Simulation summary

[mBEEF] GeSn9 (space group R3m), -1.5% biaxial strain in the (0001) plane: mean density of states in a window of roughly ±0.2 eV centred on EF = 0.059 states/eV per atom